crystal, symmetry, functional, remark, result
tetragonal LaTeCl, P4/nmm, r²SCAN + spin-orbit coupling, "The undoped crystal's own electrons and holes change the coefficient by 10 μV/K or more up to 10¹⁹ per cm³ at 900 K, and the second set's often at heavier doping and lower temperature too. Those values hang on the gap, and on giving electrons and holes the same relaxation time. r2SCAN usually makes a gap too narrow. HSE06 gives these bands a gap of 0.89 eV", undoped carriers of each sign (300 K) 1.8e+13 per cm³
monoclinic Ba2SnSe2S2, P21/m, r²SCAN + spin-orbit coupling, -, undoped carriers of each sign (900 K) 2.1e+14 per cm³
cubic K2Pt, Fm-3m, HSE06 + spin-orbit coupling, "The holes are so heavy that they may hop rather than move in bands, which the calculation assumes", undoped carriers of each sign (900 K) 1.5e+16 per cm³
CdZn3O4, P3m1, r²SCAN + spin-orbit coupling, "The undoped crystal's own electrons and holes change the coefficient by 10 μV/K or more up to 10¹⁸ per cm³ at 600 K and up to 10¹⁹ at 900 K, and the second set's often at heavier doping and lower temperature too. Those values, of which some even have their sign reversed, hang on the gap, and on giving electrons and holes the same relaxation time. r2SCAN usually makes a gap too narrow. HSE06 gives these bands a gap of 1.70 eV", undoped carriers of each sign (300 K) 2.1e+14 per cm³
orthorhombic Cu2CdSiSe2S2, Fmm2, HSE06 + spin-orbit coupling, -, undoped carriers of each sign (900 K) 4.5e+14 per cm³
tetragonal SrGaAlTe4, P4/nbm, HSE06 + spin-orbit coupling, -, undoped carriers of each sign (600 K) 6.6e+13 per cm³
triclinic Ge4Se3S, P-1, HSE06 + spin-orbit coupling, -, undoped carriers of each sign (600 K) 1e+14 per cm³
SC16 GaAs, Pa-3, HSE06 + spin-orbit coupling, -, undoped carriers of each sign (300 K) 5.3e+17 per cm³; undoped carriers of each sign (600 K) 2.2e+18 per cm³; undoped carriers of each sign (900 K) 5.7e+18 per cm³
orthorhombic SrYAgTe2Se, Cmcm, HSE06 + spin-orbit coupling, -, undoped carriers of each sign (600 K) 5.7e+13 per cm³
IrSi3P3, P21, HSE06 + spin-orbit coupling, -, undoped carriers of each sign (900 K) 1.1e+15 per cm³
monoclinic Ba2GeAs2, P21/c, r²SCAN + spin-orbit coupling, "The undoped crystal's own electrons and holes change the coefficient by 10 μV/K or more up to 10¹⁸ per cm³ at 600 K and up to 10¹⁹ at 900 K, and the second set's often at heavier doping and lower temperature too. Those values, of which some even have their sign reversed, hang on the gap, and on giving electrons and holes the same relaxation time. r2SCAN usually makes a gap too narrow. HSE06 gives these bands a gap of 0.91 eV", undoped carriers of each sign (300 K) 7.5e+13 per cm³
TiGeO3, I4/m, r²SCAN+U + spin-orbit coupling, -, undoped carriers of each sign (900 K) 6.5e+14 per cm³
Ca4SbAsO, I4mm, r²SCAN + spin-orbit coupling, -, undoped carriers of each sign (600 K) 4.3e+13 per cm³
trigonal WMoSe4, P-3m1, HSE06 + spin-orbit coupling, -, undoped carriers of each sign (600 K) 4.9e+14 per cm³
monoclinic Ca3Ge2P4, P21/c, HSE06 + spin-orbit coupling, -, undoped carriers of each sign (600 K) 1.1e+14 per cm³
triclinic HgVO3, P-1, r²SCAN + spin-orbit coupling, -, undoped carriers of each sign (900 K) 1.2e+15 per cm³